Calculations on an O atom (neighbours Zn at 1.87 Å (which has 4 O), In at 2.03 Å (4 O), In at 2.09 Å (4 O); 2.02 Å from the defect) at an O vacancy holding one H (charge 0; as H on metal; the missing O was bonded to 3 In and 1 Zn; nearest metals In at 1.8 Å, Zn at 2.2 Å, In at 2.5 Å, In at 2.7 Å and In at 2.8 Å) in low-density amorphous InGaZnO₄ (5.53 g/cm³) with HSE06 on r²SCAN geometries (remark: a learned potential made the glass; it may ionize in a larger cell; this form is never the stable one in HSE06) yield a net s spin on the atom (in its PAW sphere) of 0.004 electrons and a net p spin on the atom (in its PAW sphere) of 0.053 electrons.